First-principles data

DFT-r2SCAN run on trigonal BaCaAl4O8 (P-31m, trigonal) finished: ΔE(VB1–VB2) = 0.00 eV
r²SCAN+rVV10 run on rhombohedral K3CeTm3S8 (R-3m, rhombohedral) finished: ΔE(VB1–VB2) = 0.00 eV
DFT-r2SCAN run on trigonal SrCa2N2 (P-3m1, trigonal) finished: ΔE(VB1–VB2) = 0.25 eV
DFT-r2SCAN run on ScPO4 (P6422) finished: ΔE(VB1–VB2) = 0.00 eV
DFT-r2SCAN run on tetragonal SmBi2O4Br (P4/mmm, tetragonal) finished: ΔE(VB1–VB2) = 0.63 eV
DFT-r2SCAN run on monoclinic RbKIn2O2 (Cm, monoclinic) finished: ΔE(VB1–VB2) = 0.79 eV
r²SCAN+rVV10 run on Sr3ScP3 (P21/c) finished: ΔE(VB1–VB2) = 0.00 eV
r²SCAN+rVV10 run on PbGa2Se2S2 (Cccm) finished: ΔE(VB1–VB2) = 0.07 eV
r²SCAN+rVV10 run on trigonal Bi3SeBr7 (P3m1, trigonal) finished: ΔE(VB1–VB2) = 0.09 eV
DFT-r2SCAN run on orthorhombic Ag2BiAlS4 (Pmn21, orthorhombic) finished: ΔE(VB1–VB2) = 0.00 eV
r²SCAN+rVV10 run on triclinic C18H14AuCl2PS (P-1, triclinic) finished: ΔE(VB1–VB2) = 0.00 eV
DFT-r2SCAN run on monoclinic Lu3BiO3 (C2/m, monoclinic) finished: ΔE(VB1–VB2) = 0.13 eV
DFT-r2SCAN run on Cu2SiO3 (Cmc21) finished: ΔE(VB1–VB2) = 0.00 eV
r²SCAN+rVV10 run on PbIn2ThTe4 (P2/m) finished: ΔE(VB1–VB2) = 0.98 eV
r²SCAN+rVV10 run on C8H17B10NO (P21) finished: ΔE(VB1–VB2) = 0.00 eV
DFT-r2SCAN run on triclinic Ba2(HF2)(PF6)F2 (P-1, triclinic) finished: ΔE(VB1–VB2) = 0.15 eV
DFT-r2SCAN run on tetragonal K2AgAuH6 (I4/mmm, tetragonal) finished: ΔE(VB1–VB2) = 1.89 eV
r²SCAN+rVV10 run on orthorhombic BaSm2Se4 (Pnma, orthorhombic) finished: ΔE(VB1–VB2) = 0.03 eV
DFT-r2SCAN run on tetragonal Cs2Rb5Au3O2 (I4/mmm, tetragonal) finished: ΔE(VB1–VB2) = 0.00 eV
r²SCAN+rVV10 run on tetragonal BaSrSeF2 (P4mm, tetragonal) finished: ΔE(VB1–VB2) = 0.00 eV
r²SCAN+rVV10 run on triclinic B8P4Br6 (P-1, triclinic) finished: ΔE(VB1–VB2) = 0.25 eV
r²SCAN+rVV10 run on hcp Ar (P63/mmc, hexagonal) finished: ΔE(VB1–VB2) = 0.00 eV
r²SCAN+rVV10 run on monoclinic Sr2GeSe2S2 (P21/m, monoclinic) finished: ΔE(VB1–VB2) = 0.51 eV
DFT-r2SCAN run on RbRuAsO6 (P312) finished: ΔE(VB1–VB2) = 1.40 eV